- SnSiGe₂ (space group Pm), under +3% shear between [001] and [010]: PBE E(ε) − E(0) 2.553 meV/atom, σ_shear 1.070 GPa
- K2NiF4-type potassium tetrafluoromanganate(II), biaxially strained by +1% in the (001) plane: PBEsol (001) out-of-plane strain -0.746 %
- CoIr₃Si₄ (space group Pm), with the lattice vectors of CoNi₃Si₄: PBEsol avg. NN distance rNN 2.254 Å, average of the 10 shortest interatomic distances from the Ir site 2.486 Å
- In6PAs3Sb2 (space group P3m1): PET-MAD-S 1.6 (machine-learned potential) stiffness matrix element C44 20.55 GPa, νH 0.304, empirically predicted hardness HV 3.514 GPa, longitudinal acoustic velocity (polycrystalline average) 3.884 km/s, vt (polycrystal) 2.061 km/s, elastic Debye temperature θD 220.7 K
- Ge₃Si₃N₈ (space group Pm), biaxially strained by +2% in the (010) plane: PBE+D3 computed minimum direct band gap 3.056 eV
- Hf₅Zr₂N₇ (space group C2/m), pressurized to 9 GPa: PBE longest center-to-vertex distance in the Hf coordination polyhedron 2.261 Å, change in cell volume -3.146 %
- PbHg₆Te₇ (space group R3m): PBE+D3 enthalpy of formation -0.15 eV per atom
- PtCuAl3 (space group P3m1): PBEsol enthalpy of formation -0.61 eV per atom
- SnSb₂Te₄, two-dimensional crystal, biaxial strain ε∥ = +1.5%: PBE ionization energy 5.07 eV
- LuInTa₂O₈ (space group P2), +3% biaxial strain parallel to (001), zero out-of-plane strain: PBEsol computed minimum direct band gap 3.410 eV
- AlBNP (space group P3m1), -3% biaxial strain parallel to (0001), zero out-of-plane strain: HSE06@PBE computed band gap 1.50 eV
- Al3InO6 (space group R3): HSE06@PBE computed minimum direct band gap 5.255 eV